Computed values

When an O atom (bonded to 3 Hf at 2.02 to 2.13 Å; 1.8 Å from the defect's centre; 3.3 Å into the amorphous HfO2 from the interface) at an O vacancy (charge +2; 4.2 Å into the amorphous HfO2 from the interface) in a stack of amorphous HfO2/monolayer MoS2 stack is calculated with HSE06 ΔSCF on HSE06+D3(BJ) geometries (remark: atoms' shifts narrowly missed their lab check; one small model of the interface), the ΔEB(O 1s) referenced to the average line position inside the a-HfO2 layer without the defect is 0.93 eV.